First-principles data

| compound | space group | case | theory | remark | highest stable charge [e] |
|---|---|---|---|---|---|
| ordered Mg0.5Zn0.5O | Pmc2_1, #26 | Rh substituting for Zn, ordered alloy | r²SCAN with HSE06 band edges | a charge may not be stable | 3 |
| ordered In0.25Al0.75As | P-43m, #215 | interstitial Mg, ordered alloy | DD-RSH-CAM | a further charge may be stable; a lower state may be missing; this method missed its lab check | 2 |